DFT results

According to r2SCAN+D3(BJ), a Cl-for-S substitution (next to 3 Mo) in NbMo3S4Se4 (Pmm2, No. 25) (1 in 16) has an average DOS within approximately ±0.4 eV of the Fermi level of 0.262 states/eV per atom.
According to r2SCAN+D3(BJ)+SOC, a neutral Y antisite on the Al site (site 2 of 2) in YSc2RhAl3Si2 (Amm2, No. 38) (36-atom cell) has an average DOS within approximately ±0.4 eV of the Fermi level of 0.379 states/eV per atom.
At the TASK level, W4C3 (I4/mmm, No. 139) shows an average DOS within approximately ±0.4 eV of the Fermi level of 0.365 states/eV per atom.
At the r²SCAN level, a Ge-for-Si substitution in La2RhSi3 (P6/mmm, No. 191) (1 in 12) shows an average DOS within approximately ±0.4 eV of the Fermi level of 0.429 states/eV per atom.